[M11] BaCaCdSb2 [Cmc21], +2% uniaxial strain along [100]: computed min. direct gap = 5.335 eV
[WC] C15 Al2Pu (remark: not the ground state): near-Fermi-level density of states (DOS, window half-width ≈ 0.2 eV) = 1.890 states/eV per atom, spin polarization near the Fermi level = 75.48 %, maximum atom-resolved spin moment = 4.962 μ_B
[PET-OMat-S (machine-learned potential)] Sc2MnIr3 [P-3m1]: Hill shear modulus = 79.08 GPa, VRH Young's modulus = 205.0 GPa, C11 = 281.6 GPa, C12 = 114.8 GPa, C13 = 104.0 GPa, C33 = 297.5 GPa
[SevenNet-l3i5 (machine-learned potential)] GaRuH6 [R-3, rhombohedral] (remark: doubtful: the cell is unstable against strain in DFT): bulk modulus B0 = 10 GPa